First-principles data

Ag [Fm-3m, cubic], vacancy-mediated migration of rhodium, substituting for Ag, as a complex with a vacant Ag site by PBEsol on r2SCAN geometries (remark: the same calculation in r2SCAN missed its lab check on differences between solutes) -> Q with thermal equilibrium vacancies 2.29 eV, diffusion activation energy at constant vacancy concentration 1.30 eV
threefold-coordinated Ga with a dangling bond, bonded to two Sb and one O, near the interface of Al2O3 on the Ga-terminated GaSb(001) surface, 0.2 Å into the GaSb from interface 1, the upper cation-terminated (001) face of GaSb against Al2O3, total charge 0, reaction: Ga• + HF → Ga-F + H by RPBE (remark: one path at one site in one model; an end point may not be fully relaxed; not checked against measurements) -> reaction energy referenced to isolated reactants, with the products fully separated 1.35 eV
polar orthorhombic Hf0.75Zr0.25O2 (space group 29) with cation-site Ca at 3.12% and compensating O vacancies on 1.56% of the O sublattice, stress-free, Hf23Zr8CaO63 SQS supercell, one configuration by r2SCAN+rVV10 -> mean Born dynamical charge of Ca 2.54 e, mean Born dynamical charge of Hf 5.20 e, mean Born dynamical charge of Zr 5.25 e, mean Born dynamical charge of O -2.61 e
GaN, layered hexagonal, buckling suppressed by constraint, cation-site dopants Mg (16.7%) and Hf (16.7%), epitaxially strained to the (0001) plane of the wurtzite phase at +2% biaxial strain, single Ga32Mg8Hf8N48 SQS by DFT (LDA) (remark: not checked against measurements) -> ΔE relative to the wurtzite film 236.9 meV per formula unit
pristine (0001) facet of Ti, ordered monolayer of the thiol C4H10S (R-SH → RS* + ½ H2, R = butyl) by r2SCAN+rVV10 on rev-vdW-DF2 geometries (remark: this kind of calculation missed its lab check; r2SCAN+rVV10's magnetism here may be an artefact; at one density or more, without spin, though the layer may be magnetic) -> grafting density giving the lowest per-molecule energy (of 3.85, 4.49 and 5.39) 3.85 molecules/nm²
GeO2/Ge(001), Ge atom (bonded to 4 Ge at 2.48 to 2.59 Å; 1.3 Å into the Ge from the interface) in a stack by HSE06 ΔSCF (remark: atoms' shifts narrowly missed their lab check; one small model of the interface) -> Ge 2p chemical shift from the average binding energy in the bulk-like region of the elemental Ge 0.25 eV
hydroxylated α-Al2O3(0001), with 15.3 bridging OH per nm², reaction O-H* + (O)2SiHCl* → (O)3SiH* + HCl (later ligand exchange; following O-H* + SiHCl3 → O-SiHCl2* + HCl and then O-H* + O-SiHCl2* → (O)2SiHCl* + HCl; the grafted Si is bonded to two O of the surface), 1.37 nm² cell by rev-vdW-DF2//r2SCAN+rVV10 (remark: r2SCAN+rVV10 missed its lab check on barriers; the saddle covers only part of the step) -> activation energy 0.69 eV, overall barrier height, largest energy difference between any state and a later, higher one, counting desorption 0.81 eV
uncoated AlN(10-10) substrate, ordered monolayer of the amine C6H7N (R-NH2 → RNH2*, R = phenyl) by BEEF-vdW on rev-vdW-DF2 geometries (remark: not checked against measurements; a small difference, which magnifies errors; at one density or more, protons moved, so the layer isn't quite the equation's product) -> ΔE per added molecule (2.59 → 3.24 molecules/nm², ΔE < 0 favorable) -2.9 eV, ΔE per added molecule (3.24 → 4.32 molecules/nm², ΔE < 0 favorable) -1.6 eV
aqueous-phase reaction [Pt(C2H7NO)(H2O)2]²⁺ + C2H7NO → [Pt(C2H7NO)2]²⁺ + 2 H2O, ligand, in any protonation state: ethanolamine by ωB97M-V/SMD//B3LYP-D4 with 12 explicit outer waters plus a DLPNO-CCSD(T) correction found without them (remark: the same calculation in ωB97M-V/SMD missed its lab check; the method's mean absolute error on like measurements is 2.3 log units) -> decadic logarithm of the complexation constant at 25 °C 14.1
NiSi2 [Fm-3m], Ti on Ni's site by PBEsol on r2SCAN geometries (remark: not checked against measurements) -> Ti impurity formation energy, referenced to bulk Ti and bulk Ni 2.02 eV
zincblende AlP, bismuth substituting for phosphorus, growth conditions Δμ_Bi = 0 eV and Δμ_P = 0 eV, measured from the elemental solids or gases by r2SCAN with HSE06 band edges (remark: not checked against measurements) -> defect formation energy ΔHD,q (q = +2, EF = EV) 1.92 eV, defect formation energy ΔHD,q (q = 0, EF = EV) 2.34 eV, formation energy (EF = Eg/2) 2.34 eV
Rh(PF3)* dissociation into Rh* and PF3* on P-precovered Rh(111) (6.0 P/nm²), slab cell with a surface area of 1.01 nm² by optB88-vdW//rev-vdW-DF2 (remark: the same calculation in rev-vdW-DF2 missed its lab check on clean surfaces' barriers; the surface itself rearranges; the barrier may be too high, as the path starts above the reactants' lowest state) -> reverse activation barrier from the separately adsorbed products 0.89 eV
silylation reaction SiH2Cl2 + Ir(acac)(cod) → Hacac + Ir(SiHCl2)(cod) in the gas phase, Hacac: acetylacetone (enol), acac: acetylacetonate, cod: 1,5-cyclooctadiene by r2SCAN-D4//ωB97X-D3(BJ) (remark: not checked against measurements) -> relative enthalpy ΔH of the singlet TS in step 1 of 2 at 298 K (separated reactants as zero) 2.5 kJ mol⁻¹
monoclinic Ga2O3, nitrogen–vacancy defect pair (N_O–Vac_O), O sites with 4 Ga ligands, mean bond length 2.01 Å, and 3 Ga ligands, mean bond length 1.87 Å, net spin moment 1 μB when the charge is +2 and 0 μB when it is +1, metastable geometry at charge +1 by DD-r2SCAN (remark: the host also self-traps holes; such values missed their lab check) -> Eem for hole capture at q = +1 (vertical, if radiative) 1.96 eV, vertical excitation energy from the VBM to the defect level, initial charge state +2 4.30 eV
Ni2Al3 [P-3m1, trigonal], bound Ar–vacancy pair, with the vacancy on the Al site,, the lowest of the inequivalent Al sites, Ar next to 5 Al and 2 Ni, host Ni displaced off the lattice sites, including the vacancy's formation, Ar taken from Ar gas, removed Al referred to the pure element by r2SCAN+rVV10 on rescaled r2SCAN geometries (remark: not checked against measurements) -> dissolution energy neglecting zero-point vibrations 6.37 eV, solution energy including r2SCAN zero-point energy 6.40 eV
amorphous Zn2SiO4, reaction Si-O + HCl → Si-Cl + H-O of one molecule with one Si-O bond, at one 1.65 Å bond picked for a low transition state, with the attacked Si bonded to 4 O, and the leaving O to 1 Si and 3 Zn at angles of 89°, 121° and 123° to the bond by PBE0-D3(BJ) on r2SCAN+rVV10 geometries (remark: a learned potential made the glass; the molecule splits at another bond first; the attacked bond doesn't fully break) -> calculated Eg(Γ) of the product cell 4.89 eV
clean rutile SnO2(110) slab, ordered monolayer of the carboxylic acid C19H38O2 (R-COOH → RCOO* + H*, R = octadecyl, H* on a surface anion), 2.33 molecules per square nanometre, with 1 in the computational cell by optB88-vdW on rev-vdW-DF2 geometries (remark: not checked against measurements; sensitive to the slab's thickness) -> per-molecule reaction energy ΔEr (from the uncoated surface and gaseous reactant, ΔEr < 0 favorable) -4.57 eV
α-cristobalite SiO2(101) with 2.4 OSiMe3 and 2.4 OH per nm², C atom (in C2H2; bonded to H and C, and to C of the surface) of reacted C2H2 (turned into C3H5 (with CH3 from the slab, on Si)), coverage 0.61 per nm² by r2SCAN ΔSCF on r2SCAN+rVV10 geometries (remark: not checked against measurements; one of several forms of this termination; other products may be lower) -> ΔEB(C 1s) relative to gas-phase C2H2 (C bonded to H and C) -2.09 eV, initial-state term of the C 1s core-level binding-energy shift relative to C with H and C neighbours in gaseous C2H2 -0.24 eV, final-state effect on the C 1s CLS relative to gaseous C2H2 (C bonded to H and C) -1.85 eV
amorphous Ta48Al12N40, melt-quenched, atoms at rest by PBEsol + Kubo-Greenwood (remark: the same calculation in r2SCAN missed its lab check on glasses; a learned potential made the glass) -> ρ_res 264 μΩ-cm
clean (-111) face of HfO2 in the monoclinic phase, O atom (bonded to C, and to Hf of the surface) of intact adsorbed acetone, areal coverage of 0.76 per square nanometer by r2SCAN ΔSCF on r2SCAN+rVV10 geometries (remark: its lab check passed, but had no case like this; a bond of the surface opens) -> O 1s binding energy (referenced to the vacuum level of the adsorbate-free surface, calibrated to one measured line) 535.85 eV, O 1s CLS relative to the substrate component 0.37 eV, initial-state contribution to the substrate-referenced oxygen 1s binding-energy shift -0.42 eV, screening component of the substrate-referenced oxygen 1s binding-energy shift 0.79 eV
otherwise clean Ge(001)-2×1 with an in-plane strain of −3.0%, reaction SiH2* → SiH* + H* (decomposition of an adsorbed fragment; the group's H moves to a surface Ge atom that is bonded to its site) bridging neighbouring atoms of two dimers in one row (Ge and Ge), in-plane supercell area 2.41 nm² by RPBE//r2SCAN+rVV10 (remark: not checked against measurements; a state with two lone dangling bonds may have a lower, spin-polarized form) -> ΔrE 0.58 eV
reaction Sn(CH3)(OH)2-OSn(OH)2CH3 + H3PO4 (aqueous Sn–O cleavage, tin-oxo resist cluster model), plus 3 explicit H2O, etchant conc. 1 M, route beginning with attachment of the incoming group to the metal by LC-ωPBE-D3(BJ)/SMD//B3LYP-D4 (remark: this method missed its lab check; includes the metal's uptake of water; the metal may hold too few waters; forms with a further bridge, which can be much lower, were left out) -> ΔG of the reactant complex vs. separated reactants (25 °C) -45.8 kJ mol⁻¹, G_rel of the intermediate after coordination of a new non-water ligand to the metal and before bond cleavage (25 °C, reference: separated reactants) -49.9 kJ mol⁻¹, product-complex free energy at 25 °C, referenced to the free reactants -40.6 kJ mol⁻¹
CoH(PF3)4* → CoH(PF3)3* + PF3* on Co/Si-terminated CoSi(100) with 14.1 Si/nm² preadsorbed, slab cell with a surface area of 1.56 nm² by RPBE//rev-vdW-DF2 (remark: the reactant is unbound in this method, so this means little) -> activation energy (Ea) relative to the adsorbed reactant state 1.87 eV
gaseous Al3(C6H18PSi2)3H6 (C6H18PSi2 has SMILES C[Si](C)(C)[P-][Si](C)(C)C), from the crystal with space group P63 by rev-vdW-DF2 -> total dipole moment 0.81 D, lowest vibrational frequency in the harmonic approximation 24 1/cm, average aluminum–phosphorus bond length 2.424 Å